GGA-PBEsol gives CuHg3Al8 (Pm-3m) a bulk elastic modulus of 80 GPa.

PET-MAD-S 1.6 (machine-learned potential) gives MoVAl6 (P4/mmm) a bulk elastic modulus of 129 GPa.

MACE-MPA-0 (machine-learned potential) predicts that BeCdZn2Te4 (R3m) has a bulk elastic modulus of 47 GPa.

PET-OMAD-S (machine-learned potential) predicts that GaAl5P3As3 (P3m1) has a bulk elastic modulus of 74 GPa.

PET-OMAD-S (machine-learned potential) gives Cu3In4 (Cmmm) a bulk elastic modulus of 72 GPa.

PET-OMat-S (machine-learned potential) gives CaCu2As2 (P-3m1) (remark: doubtful: the cell is unstable against strain in DFT) a bulk elastic modulus of 62 GPa.

GGA-PBEsol gives LaYCu2O2Te2 (P4mm) a bulk elastic modulus of 79 GPa.

PET-OMat-S (machine-learned potential) predicts that YScPdAg (Amm2) has a bulk elastic modulus of 76 GPa.

PET-OMAD-S (machine-learned potential) gives Hg4MgSeTe4 (R3m) a bulk elastic modulus of 42 GPa.

PET-OMAD-S (machine-learned potential) predicts that ZnHg3SSe2Te (Pmm2) has a bulk elastic modulus of 50 GPa.

GGA-PBEsol predicts that titanium orthosilicate (TiSiO4) (I-4m2) has a bulk elastic modulus of 116 GPa.

GGA-PBEsol gives La3Bi2S (Immm) a bulk elastic modulus of 61 GPa.

HSEsol predicts that RuIr2Cu (P4/mmm) has a bulk elastic modulus of 318 GPa.

GGA-PBEsol predicts that AlInNb2O8 (Cm) has a bulk elastic modulus of 172 GPa.

vdW-DF2 gives Na2YInO4 (P2/m) a bulk elastic modulus of 82 GPa.

GGA-PBEsol predicts that SnGeSTe (R3m) has a bulk elastic modulus of 45 GPa.